Calculated properties

Within MACE-MPA-0 (machine-learned potential), a sheet of Ta3S5Te in Cm (1 layer) (remark: doubtful: it includes the strain energy of another functional's geometry) is found to have a formation energy of -0.90 eV/atom. Within WC, orthorhombic tantalum tungsten molybdenum phosphide (TaWMo2P4) in Pmm2 is found to have a formation energy of -0.74 eV/atom. Within DFT (PBE), tetragonal Na12O4BrClI2 in I4/mmm is found to have a formation energy of -1.37 eV/atom. Within MACE-MPA-0 (machine-learned potential), rhombohedral intermetallic NiCu4 in R-3m is found to have a formation energy of 0.00 eV/atom. Within PBE+D3(BJ), monoclinic GaIn3Se3S in Pm is found to have a formation energy of -0.52 eV/atom. Within PBE+D3(BJ), chalcopyrite-type LiPN2 (remark: doubtful: it includes the strain energy of another functional's geometry) is found to have a formation energy of -1.01 eV/atom. Within DFT (PBEsol), orthorhombic vanadium iron cobalt nitride (V2FeCo5N2) in Fmmm is found to have a formation energy of -0.23 eV/atom. Within r2SCAN meta-GGA, magnesioferrite (Fe2MgO4) (remark: not the ground state; doubtful: it includes the strain energy of another functional's geometry) is found to have a formation energy of -2.02 eV/atom. Measurements on it find a formation enthalpy of -1440 kJ/mol (magnesioferrite, 298 K). Within MACE-MPA-0 (machine-learned potential), tetragonal MoTa3Ge4Si4 in I4mm is found to have a formation energy of -0.27 eV/atom. Within rVV10, orthorhombic ruthenium nickel silicide (RuNiSi2) in Pmn21 (remark: doubtful: it includes the strain energy of another functional's geometry) is found to have a formation energy of -0.46 eV/atom. trigonal intermetallic Co2Cu in P-3m1 was studied in DFT (PBEsol), where its formation energy equals 0.07 eV/atom. A sheet of HfNbSe4 in P2/m (1 layer) was studied in PBE+D3(BJ), where its formation energy equals -0.92 eV/atom. Within PET-OMAD-S (machine-learned potential), LaSc3Ge4Si4 in C222 is found to have a formation energy of -0.46 eV/atom. rhombohedral GaAl3MgCdO8 in R3m was studied in DFT-LDA, where its formation energy equals -2.90 eV/atom. A sheet of monoclinic PtHfSSe3 in Pm (1 layer) was studied in r2SCAN+rVV10 (remark: doubtful: it includes the strain energy of another functional's geometry), where its formation energy equals -0.89 eV/atom. monoclinic Ga5In3P6AsSb in Cm was studied in AM05, where its formation energy equals -0.25 eV/atom. rhombohedral InSbTe3 in R3m was studied in PBE+D3(BJ), where its formation energy equals -0.19 eV/atom. tetragonal strontium titanium tin oxide (Sr2TiSnO6) in P4/mmm was studied in DFT (PBEsol) (remark: doubtful: it includes the strain energy of another functional's geometry), where its formation energy equals -2.75 eV/atom. 4H-ZnS in P63mc was studied in MACE-MPA-0 (machine-learned potential), where its formation energy equals -0.81 eV/atom. When ZnS (phase not stated) is measured, the formation enthalpy is -206 kJ/mol (298 K). Within rVV10, a sheet of tetragonal Ti2CTe2 in I4/mmm (1 layer) is found to have a formation energy of -0.34 eV/atom. Within DFT (PBE), orthorhombic lithium sodium oxide (LiNa3O2) in Ibam is found to have a formation energy of -1.12 eV/atom. Within DFT (PBE), orthorhombic Al3GaPAs3 in Amm2 is found to have a formation energy of -0.48 eV/atom. trigonal intermetallic AuCu3Sn4 in P-3m1 was studied in r2SCAN meta-GGA, where its formation energy equals -0.03 eV/atom. Within DFT-LDA, orthorhombic Ga3AsSb2 in Imm2 is found to have a formation energy of -0.19 eV/atom.